DFT-r2SCAN run on AgSeF6 [Fm-3m, no. 225] finished: bulk modulus B_0 = 50 GPa
DFT-r2SCAN run on Ru4YB4 [P4_2/n, no. 86] finished: bulk modulus B_0 = 245 GPa
r²SCAN+U run on NiZnP4O12 [C2/c, no. 15] finished: bulk modulus B_0 = 72 GPa
r²SCAN+rVV10 run on YAsS4 [P-1, no. 2] finished: bulk modulus B_0 = 22 GPa
DFT-r2SCAN run on Hf3Al [P63/mmc] finished: bulk modulus B_0 = 113 GPa
DFT-r2SCAN run on Al3Cu2NiZr3 [P-62m, no. 189] finished: bulk modulus B_0 = 137 GPa
DFT-r2SCAN run on Ti2CoSe4 [C2/m, no. 12] finished: bulk modulus B_0 = 71 GPa
DFT-r2SCAN run on Pt2Ag3Au4 [C2/m] finished: bulk modulus B_0 = 155 GPa
DFT-r2SCAN run on Ga9Au2Y3 [Immm, no. 71] finished: bulk modulus B_0 = 90 GPa
DFT-r2SCAN run on NiSmP [P6_3/mmc, no. 194] finished: bulk modulus B_0 = 128 GPa
DFT-r2SCAN run on Ga3O7P [R3m, no. 160] finished: bulk modulus B_0 = 174 GPa
r²SCAN+U run on Magnéli phase V3O5 [P2/c, no. 13] finished: bulk modulus B_0 = 210 GPa [experiment: bulk modulus 269 GPa (single crystal, isothermal, linear PV fit, diamond anvil cell XRD)]
r²SCAN+rVV10 run on C10H10O2S2 [C2/c] finished: bulk modulus B_0 = 13 GPa
DFT-r2SCAN run on Ag2LaSr [P4/mmm, no. 123] finished: bulk modulus B_0 = 39 GPa
r²SCAN+U run on KCoO2 [I-42d] finished: bulk modulus B_0 = 62 GPa
DFT-r2SCAN run on RuZr5 [C2/m, no. 12] finished: bulk modulus B_0 = 103 GPa
DFT-r2SCAN run on Ag3MgSr4 [Pmm2, no. 25] finished: bulk modulus B_0 = 26 GPa
DFT-r2SCAN run on PtPdRhCr [P4mm, no. 99] finished: bulk modulus B_0 = 212 GPa
r²SCAN+rVV10 run on Al2Ca2Se5 [P-3m1, no. 164] finished: bulk modulus B_0 = 37 GPa
DFT-r2SCAN run on CuK6Si2O8 [P-1, no. 2] finished: bulk modulus B_0 = 42 GPa
DFT-r2SCAN run on ZrSi2 [Cmmm, no. 65] finished: bulk modulus B_0 = 130 GPa
DFT-r2SCAN run on SrPd6Ge4 [P-6m2] finished: bulk modulus B_0 = 136 GPa
DFT-r2SCAN run on BaGd2PdO5 [P4/mbm] finished: bulk modulus B_0 = 141 GPa
DFT-r2SCAN run on ZrPdIn5 [P4/mmm] finished: bulk modulus B_0 = 84 GPa
r²SCAN+rVV10 run on C20H14ClN [P-1, no. 2] finished: bulk modulus B_0 = 10 GPa
DFT-r2SCAN run on Nb2TaTi4Hf2 [P-1, no. 2] finished: bulk modulus B_0 = 130 GPa
DFT-r2SCAN run on Cr5AlS8 [F-43m, no. 216] finished: bulk modulus B_0 = 95 GPa
DFT-r2SCAN run on Co2NiIrGa4 [R-3m] finished: bulk modulus B_0 = 182 GPa
DFT-r2SCAN run on Ga2InCuLa [Imm2, no. 44] finished: bulk modulus B_0 = 80 GPa
DFT-r2SCAN run on CuRhCa4 [C2/c, no. 15] finished: bulk modulus B_0 = 32 GPa
DFT-r2SCAN run on Mn6CrV5 [Immm, no. 71] finished: bulk modulus B_0 = 90 GPa
DFT-r2SCAN run on Pt3LaB [P4mm, no. 99] finished: bulk modulus B_0 = 176 GPa